formula & case & theory & remark & energy relative to AbbA BaC stacking [meV per unit cell] & interlayer spacing between the facing atomic planes [Å] & electrostatic potential step (vacuum above minus below) [mV] & interlayer shear mode of rigid layers [cm-1] & interlayer breathing mode of rigid layers [cm-1] & electron transfer from the lower layer to the upper [×10¹² cm⁻²] \\
\hline
PtSSe-on-GaS heterobilayer in the AbbA CbA stacking, PtSSe planes Se-Pt-S bottom to top & sites lettered from the bottom, anions in capitals, strained to a common lattice & r²SCAN+rVV10 & not checked against measurements & 5.49 & 3.207 & -851.4 & 14.3 & 25.2 & 3.09 \\